Simulation summary

LuZn3N3 (space group P63/mmc) by r²SCAN => conduction-band effective mass 0.15 m_e
Na2CoO3 (space group C2/m) by r2SCAN+U => conduction-band effective mass 2.50 m_e
RbAgRuF6 (space group P312) by r²SCAN => conduction-band effective mass 33.00 m_e
LiMnPaO5 (space group C2/c) by r2SCAN+U => conduction-band effective mass 2.90 m_e
AgBi2NbO6 (space group P21/c) by r²SCAN => conduction-band effective mass 0.53 m_e
TlBe2CrF8 (space group R-3) by r2SCAN+U => conduction-band effective mass 47.00 m_e
Am3NbO6 (space group P21/c) by r²SCAN => conduction-band effective mass 30.00 m_e
CuFeBr4 (space group I-4) by r2SCAN+U+rVV10 => conduction-band effective mass 15.00 m_e
Mg30MnTiO32 (space group P4/mmm) by r2SCAN+U => conduction-band effective mass 0.37 m_e
EuAg2SiS4 (space group I222) by r²SCAN => conduction-band effective mass 0.32 m_e
C8H2ClIN2S2Se2 (space group Pc) by r2SCAN+rVV10 => conduction-band effective mass 7.00 m_e
Li4P2O7 (space group P-1) by r²SCAN => conduction-band effective mass 0.62 m_e